Computed values

- Rb2LiIrH6(11-20) in No. 164, 5.9 Å thin film: DFT-HSE06 calculated energy band gap 3.4 eV
- Ga5As3Se3 in No. 25: DFT-HSE06 calculated energy band gap 1.4 eV; vs experiment: Ga2.5As1.5Se1.5 (alloy, sphalerite, F-43m): band gap 1.6 eV (conductivity and Hall vs temperature)
- Sr4Sb2O in No. 107: SCAN+rVV10 calculated energy band gap 1.3 eV
- Nb2IrAl3 in P63/mmc, (10-10) surface, 8.9 Å film: DFT-HSE06 calculated energy band gap 0.0 eV
- diphosphorus trisulfide in No. 31, freestanding sheet, 4-layer: rVV10 calculated energy band gap 2.2 eV
- gallium niobate(0 1 0) in No. 13, 11.1 Å thin film: DFT-r2SCAN calculated energy band gap 3.2 eV
- MgRuO3 in No. 182: HSEsol calculated energy band gap 0.0 eV
- Y4Cd2MgZnAs4O4 in No. 121: DFT-HSE06 calculated energy band gap 1.7 eV
- KBiO2(1 0 0) in No. 15, 9.6 Å thin film: DFT-PBEsol calculated energy band gap 2.0 eV
- Ta2NbWC2(11-20) in No. 156, 9.3 Å thin film: DFT-HSE06 calculated energy band gap 0.0 eV
- HfZrTaSe6 in No. 146: HSE06+D3(BJ) calculated energy band gap 0.0 eV
- Li2CuAgO4 in No. 25: rSCAN calculated energy band gap 0.0 eV
- VRu3(1 1 1) in No. 221, 13.0 Å thin film: rMS-RPBEl calculated energy band gap 0.0 eV
- In3Al3Se2Te4 in No. 8: HSEsol calculated energy band gap 1.8 eV
- BaPdSn3, slab cut parallel to the (100) plane, about 10 Å thick, with gold in place of the outermost palladium: DFT-HSE06 calculated energy band gap 0.0 eV
- K2CdGeO4(1 0 0) in No. 82, 8.8 Å thin film: DFT-HSE06 calculated energy band gap 3.5 eV
- CaMg2AsSb(11-20) in No. 156, 13.5 Å thin film: DFT (LDA) calculated energy band gap 1.0 eV
- NbCrN in P4/nmm, (101) surface, 5.5 Å film: HISS calculated energy band gap 0.0 eV
- Ga4NP2Sb(11-20) in No. 156, 7.6 Å thin film: r2SCAN+D3(BJ)-ATM calculated energy band gap 1.1 eV
- OsO2Cl2 in No. 139, freestanding sheet, 1 monolayer: HSE06+D3(BJ) calculated energy band gap 0.0 eV
- YZn2Ga2(1 0 0) in No. 139, 10.1 Å thin film: DFT-HSE06 calculated energy band gap 0.0 eV
- Ca2PtAu in No. 38: DFT-HSE06 calculated energy band gap 0.0 eV
- MgAuSb(1 1 0) in No. 216, 9.1 Å thin film: DFT-r2SCAN calculated energy band gap 0.0 eV
- Nb2Mo3(10-11) in No. 166, 11.2 Å thin film: DFT-PBEsol calculated energy band gap 0.0 eV